Calculated properties

Task: estimate the PET-MAD-S 1.6 (machine-learned potential) result for MgPbZnS3 (P3m1).
Answer: K_0 75 GPa

Q: What does PBE give for ZnSiN2 (R3m) (keeping the ZnGeN2 lattice) (remark: without LO-TO splitting)?
A: The ω_max(Γ) is 904 1/cm.

Task: estimate the r2SCAN result for Ni6BGa2 (P-62m).
Answer: ΔE_f -0.3 eV/atom

Q: What does PBEsol give for ordered Cd0.2Mg0.8O (I-4m2) (+0.8% biaxial strain parallel to (001)) (remark: doubtful)?
A: The hole conductivity effective mass (directional harmonic mean) is 1.446 m_0.

Q: What does rev-vdW-DF2 give for Mn2SbP2 (P63/mmc)?
A: The average volume per atom is 16 Å³/atom.

Task: estimate the PET-OMat-S (machine-learned potential) result for Hf2ZrTiN4 (P2/m) (-1% biaxial strain in the (001) plane).
Answer: E(ε) − E(0) 2.918 meV/atom and average in-plane stress (tensile positive) -4.173 GPa

Q: What does rigid-ion Morse (force field) give for ordered Sn0.25Ge0.75O2 (Cmmm) (-3% strain applied along the [001] axis)?
A: The average volume per atom is 10 Å³/atom.

Q: What does PBE give for ordered Sn0.5Si0.5O2 (C2) (+1% strain applied along the [001] axis)?
A: The average volume per atom is 18 Å³/atom.

Q: What does PBEsol give for CSi4 (C2)?
A: The calculated smallest valence-to-conduction band gap at the same k-point is 0.411 eV.

Q: What does LDA give for PbSnSbH (Amm2)?
A: The ΔE_f is 0.2 eV/atom.

Q: What does PBEsol give for Be2MgZn2O5 (Cm) (+1.5% biaxial strain parallel to (001))?
A: The a-axis lattice constant is 16.30 Å, the lattice parameter b is 3.029 Å, the c lattice constant is 4.046 Å, the calculated density is 4.350 g/cm3, the mean distance to the closest neighbouring atom is 1.767 Å and the shortest Zn–X distance (X in the first shell) is 1.950 Å.

Task: estimate the RPBE result for θ-Fe3C.
Answer: D(E) averaged from about 0.4 eV below to about 0.4 eV above E_F 0.821 states/eV per atom, spin polarization P close to the Fermi level -25.66 % and maximum atom-resolved spin moment 2.030 μ_B